{"formula": "amorphous SiO2 with 4.1 OH per nm²", "case": "tricarbonyl(trimethylenemethane)ruthenium adsorbed on a full inhibitor layer of benzotriazole (bound by benzotriazole + OH* → C6H4N3* + H2O; 2.1 per nm²), 1.45 nm² cell", "xc": "HSE06-D3(BJ)//r2SCAN+rVV10", "remark": "not checked against measurements; one patch of a glass that a learned potential made; the slab has a lower form", "adsorption energy for molecular (undissociated) adsorption, negative if favourable [eV]": -0.84}
{"formula": "clean tungsten (110) surface", "case": "reaction MoCl5 → MoCl4* + Cl* at a full inhibitor layer of 1-hexene (bound by BuCHCH2 → C6H11* + ½ H2; 3.4 per nm²), less one molecule per cell,, 1.48 nm² surface unit cell", "xc": "optB88-vdW//r2SCAN+rVV10", "remark": "not checked against measurements; an unconfirmed saddle; the inhibitors move aside, over an unknown barrier", "apparent activation energy relative to the separated reactants [eV]": -2.44, "surface reaction barrier starting from the adsorbed state [eV]": -0.01, "transition-state destabilization by the inhibitor (positive if raised), inhibited minus uninhibited surface at their respective best sites [eV]": 3.55}
{"formula": "a Si vacancy near the interface of pseudomorphic Si0.5Ge0.5 on Si(001)", "case": "3.5 Å into the Si0.5Ge0.5 from interface 1, at a site bonded to 2 Ge + 2 Si", "xc": "HISS", "remark": "one site in one model; the same calculation in HSE06 missed its lab check", "effective correlation energy U for defect charge q = -1 [eV]": 0.28}
{"formula": "a-InGaZnO₄ obtained at a quenching rate of 270 K ps⁻¹", "case": "In atom (bonded to 6 O; to 5 O without the defect; 3.96 Å from the defect) at interstitial H (charge +1; as a hydroxyl; nearest metals Ga at 2.4 Å, Zn at 2.6 Å, Ga at 2.6 Å, In at 2.7 Å and In at 2.7 Å)", "xc": "HSE06 on r2SCAN geometries", "remark": "such values missed their lab check, which had only other elements; a learned potential made the glass", "¹¹⁵In nuclear quadrupole coupling constant (C_Q) [MHz]": 270}
{"formula": "Kr + Ag system (two neutral atoms in free space)", "case": "vs. Ecm, classical scattering on the repulsive part of V(r), lowest state found", "xc": "scalar-relativistic ωB97M-V", "remark": "not checked against measurements", "momentum transfer cross-section σmt at a collision energy of 100 eV [Å²]": 4.76, "momentum transfer cross-section σmt at a collision energy of 300 eV [Å²]": 3.04, "momentum transfer cross-section σmt at a collision energy of 1000 eV [Å²]": 1.72, "momentum transfer cross-section σmt at a collision energy of 3000 eV [Å²]": 0.894}
{"formula": "ligand-dissociation step Mo(CH₃C(CH₂)(CH₃)N)* ⟶ Mo* + CH₃C(CH₂)(CH₃)N* at the Mo(321) surface", "xc": "harmonic transition-state theory on rev-vdW-DF2", "remark": "this method missed its lab check on barriers; an earlier saddle may be higher", "log10(kf/s⁻¹) at 200 °C": 4.9, "log10(kf/s⁻¹) at 300 °C": 6.5, "log10(kf/s⁻¹) at 400 °C": 7.5, "log10(k_rev/s⁻¹) at 300 °C, per site at unit coverages": 5.3}
{"formula": "aluminum- and silicon-doped Pca2_1 HfO₂ with the two dopants on 6.25% and 3.12% of the cation sites respectively and 1.56% of the O sites vacant for charge compensation", "case": "fully relaxed, one Hf₂₉Al₂SiO₆₃ special quasirandom structure (SQS), single-domain, x_1 along the long axis and x_3 along P, with P referenced to fluorite", "xc": "HSE06", "remark": "not checked against measurements; the polar phase is strongly distorted", "stiffness coefficient C11 [GPa]": 258, "stiffness coefficient C22 [GPa]": 395, "stiffness coefficient C33 [GPa]": 399, "stiffness coefficient C23 [GPa]": 132, "stiffness coefficient C13 [GPa]": 68, "stiffness coefficient C12 [GPa]": 106}
{"formula": "rutile SnO₂", "case": "Al(Sn)-V(O), energetically preferred configuration in each charge state", "xc": "HSE06", "remark": "the supercell may bias an open shell's anisotropy; its two charges lie on unlike sites or axes; not checked against measurements", "ε(+2/+1) − E_VBM at ΔV/V = -1.5% (hydrostatic) [eV]": 0.053, "ε(+2/+1) − E_VBM at ΔV/V = +1.5% (hydrostatic) [eV]": 0.113, "thermodynamic transition level ε(+2/+1) relative to the valence band maximum under -2% biaxial strain in the (001) plane [eV]": 0.051, "thermodynamic transition level ε(+2/+1) relative to the valence band maximum under +2% biaxial strain in the (001) plane [eV]": 0.152, "CTL (+2/+1) from the valence band edge at -1% strain, [100] uniaxial loading, most favourable orientation [eV]": 0.083, "CTL (+2/+1) from the valence band edge at +1% strain, [100] uniaxial loading, most favourable orientation [eV]": 0.091}
{"formula": "gaseous FeI3⁻", "case": "quintet, anion of: iron triiodide", "xc": "ωB97X-D3(BJ)", "distance from central Fe to ligand I [Å]": 2.552, "bond angle ∠(I–Fe–I) [deg]": 120}
{"formula": "reaction Ru(tmm)(CO)* → Ru(tmm)* + CO* on Ru(0001)", "case": "tmm: trimethylenemethane", "xc": "optB88-vdW//rev-vdW-DF2", "remark": "this method puts whole depositions too far uphill", "ΔrE for separately adsorbed species [eV]": 0.21}
{"formula": "CuCl₂ bulk", "sg": "C2/m", "case": "etch reaction CuCl2(s) + 2 HCOOH(g) → Cu(HCOO)2(g) + 2 HCl(g)", "xc": "RPBE//r2SCAN+rVV10", "remark": "only r2SCAN+rVV10 has a lab check's verdict", "overall ΔE per removed atom [eV]": 1.12}
{"formula": "the gas-phase dissociative ionization e⁻ + AlH(NH3) → AlH⁺ + NH3 + 2 e⁻", "xc": "ωB97M-V//ωB97X-D3(BJ)", "remark": "not checked against measurements", "thermochemical reaction threshold ΔE(0 K) [eV]": 8.69}
{"formula": "gas-phase reaction SnCl3(iPr-amd) → SnCl3 + iPr-amd", "case": "iPr-amd: N,N'-diisopropylacetamidinato", "xc": "a collision-limit estimate on ωB97M-V//PBE0-D3(BJ)", "remark": "not checked against measurements", "log10 of the upper-bound first-order rate constant (s⁻¹) in the high-pressure limit at 200 °C": -15.5, "log10 of the upper-bound first-order rate constant (s⁻¹) in the high-pressure limit at 300 °C": -9.2, "log10 of the upper-bound first-order rate constant (s⁻¹) in the high-pressure limit at 400 °C": -4.7}
{"formula": "HfF4(100) with one added HfF4 unit", "case": "reaction HfCl3* + F* → HfFCl3(g) at the added Hf atom (originally bonded to 6 F), 1.52 nm² cell", "xc": "HSE06-D3(BJ)//r2SCAN+rVV10", "remark": "not checked against measurements", "E_des(etch product) [eV]": 1.57}
{"formula": "dissociation of adsorbed AlHCl₂ into adsorbed AlCl₂ and an adsorbed H atom on Al-terminated γ-TiAl(110)", "xc": "optB88-vdW//rev-vdW-DF2", "remark": "the same calculation in rev-vdW-DF2 missed its lab check", "forward activation barrier from the adsorbed reactant [eV]": 0.17, "ETS relative to the gas-phase reactant [eV]": -1.76}
{"formula": "bare Rh(111)", "case": "surface Rh atom (bonded to 9 Rh, and to Cl and Hf of the adsorbate; 0.1 Å above the adsorbate-free surface's top heavy atom; one of 2 alike) beside intact adsorbed HfCl4, coverage 1.01 per nm²", "xc": "r2SCAN+rVV10", "Rh-Rh bond length (min) [Å]": 2.66, "Rh-Rh bond length (max) [Å]": 2.80, "distance from surface Rh to the bonded Cl atom of the adsorbate [Å]": 2.43, "distance from surface Rh to the bonded Hf atom of the adsorbate [Å]": 2.91}
{"formula": "GaAs", "case": "P(Ga), charge state +2", "xc": "PBEsol", "diagonal element of the isotropic on-site force-constant matrix of P [eV/Å²]": 10.5}
{"formula": "Cu(111) (clean) vs. a-SiO₂ (4.1 OH nm⁻²)", "case": "initial uptake of HfCl4 after the inhibitor pyrrole (100 Pa; a full layer wherever it stays), P_prec = 10 Pa", "xc": "transition-state theory on rev-vdW-DF2//r2SCAN+rVV10 (no better than guessing on published processes)", "remark": "this method missed its lab check on sticking probabilities; first steps on ideal surfaces, not a film's selectivity; one patch of a glass that a learned potential made; the limits are for a further step that takes 1 s or no time; the slab has a lower form; this approach missed its lab check on selectivity; uptake on Cu(111) is rough; uptake on SiO2 is rough", "minimum log10 ratio of the uptake rate on Cu(111) to that on SiO₂ at 150 °C": -8.7, "minimum log10 ratio of the uptake rate on Cu(111) to that on SiO₂ at 250 °C": -9.8, "minimum log10 ratio of the uptake rate on Cu(111) to that on SiO₂ at 350 °C": -10.1, "upper limit of log10 of the uptake rate on Cu(111) over that on SiO₂ at 150 °C": 0.1, "upper limit of log10 of the uptake rate on Cu(111) over that on SiO₂ at 250 °C": 0.4, "upper limit of log10 of the uptake rate on Cu(111) over that on SiO₂ at 350 °C": 0.9}
{"formula": "amorphous In-Ga-Zn-O (In:Ga:Zn = 2:2:1)", "case": "O atom (bonded to 1 In and 2 Ga; 2.86 Å from the defect) at interstitial H (charge -1; as H on metal; nearest metals Zn at 1.6 Å, In at 2.3 Å, In at 2.6 Å, Ga at 3.4 Å and In at 3.6 Å)", "xc": "HSE06 on r2SCAN geometries", "remark": "such values missed their lab check; a learned potential made the glass; usually not the lowest form at this charge", "¹⁷O quadrupolar coupling constant C_Q [MHz]": 5.73}
{"formula": "the reaction Mo(NH)Br3* → MoNBr3* + H* on Mo/N-terminated β-Mo2N(001)", "xc": "harmonic transition-state theory on r2SCAN+rVV10//rev-vdW-DF2", "remark": "the same calculation in rev-vdW-DF2 missed its lab check on barriers; the program warned about an electronic state", "log10(kf/s⁻¹) at 200 °C": 3.7, "log10(kf/s⁻¹) at 300 °C": 5.4, "log10(kf/s⁻¹) at 400 °C": 6.5}
{"formula": "Si", "case": "N(Si)-Zn(Si), energetically preferred configuration in each charge state", "xc": "DD-r2SCAN", "Ω_rel for q = -1 with EF at the valence-band maximum [Å3]": -19.6, "Ω_rel for q = -1 with EF at the conduction-band minimum [Å3]": -16.8, "strain derivative of the defect formation energy, dE_f/dε, for biaxial tension in the (001) plane, q = -1, EF at the VBM [meV/%]": 153, "strain derivative of the defect formation energy for uniaxial stress along [110] (tensile strain positive), charge state -1, EF at the VBM, minimum over defect orientations [meV/%]": 49, "maximum strain derivative of the defect formation energy over orientations, uniaxial tension along [110], charge state -1, Fermi level at the VBM [meV/%]": 94}
{"formula": "cleavage of the Si–Si bond in the Si cluster model Si(SiH₃)₃-SiH₃ by aqueous OH⁻", "case": "adduct-free direct pathway, 1 M etchant, 3 added explicit waters", "xc": "PBE0-D3(BJ)/SMD//B3LYP-D4", "remark": "this method missed its lab check", "relative Gibbs energy of the pre-reactive complex (25 °C, separated reactants as zero) [kJ/mol]": 35.6, "Gibbs free energy of TS1 (Si–O formation, Si–Si cleavage and H transfer) relative to the separated reactants at 25 °C [kJ/mol]": 73.9, "intermediate free energy referenced to the free reactants (bond broken, entering group bonded to the centre, 25 °C) [kJ/mol]": 48.2, "ΔG‡(TS2, H transfer) measured from the separated reactants at 25 °C [kJ/mol]": 63.3, "G(product complex) − G(separated reactants) at 25 °C [kJ/mol]": -31.4}
{"formula": "gas-phase dissociation AsEt3 → AsEt2 + C2H5", "xc": "B2GP-PLYP-D3(BJ)//ωB97X-D3(BJ)", "remark": "not checked against measurements", "dissociation energy at 0 K [eV]": 2.59}
{"formula": "hydrogenated amorphous silicon carbonitride (SiCN:H) with 39% H (modelled as Si36N22C28H54)", "case": "one CH4 molecule, at one cell's lowest site, centred 2.33 Å from the nearest atom of the undisturbed glass, closest contact H to H 2.15 Å", "xc": "PBE0-D3(BJ) on r2SCAN+rVV10 geometries", "remark": "not checked against measurements; the glass is a bond-switching model", "dissolution energy (referenced to the free gas, negative if favorable) [eV]": -0.24}